crystal	case	method	remark	result
Si(100)-(2×1), with one NH2 and one H on each dimer, and every NH2 on the same side of the row	band of the bend of SiH bonded to three Si (mixed with the Si-N stretch of NH2 bonded to Si; 7 modes per cell) at the reacting site after the step N-H* + HfCl4 → N-HfCl3* + HCl, 1.2 nm² cell	r²SCAN+rVV10	the product may have lower forms; less sure, as it couples to atoms that were held	position of the band's lowest-lying mode in the harmonic approximation 596 cm⁻¹; highest harmonic normal-mode frequency within the band 655 cm⁻¹
amorphous SiO2 surface model (OH coverage = 4.1 nm⁻²)	band of the antisymmetric C-H stretch of CH3 bonded to C (4 modes per cell) at the reacting site after the step O-H* + O-Hf(NEtMe)3* → (O)2Hf(NEtMe)2* + HNEtMe (earlier: Hf(NEtMe)4 binds at O-H and loses NEtMe as HNEtMe), 1.5 nm² per periodic cell	r²SCAN+rVV10	such values missed their lab check in r2SCAN+rVV10; one small patch, and a learned potential made the glass; the product may have lower forms	position of the band's lowest-lying mode in the harmonic approximation 3094 cm⁻¹; highest harmonic normal-mode frequency within the band 3114 cm⁻¹; ω_harm for an E-field along the surface normal 3095 cm⁻¹; ν̃_harm for in-plane polarised light 3102 cm⁻¹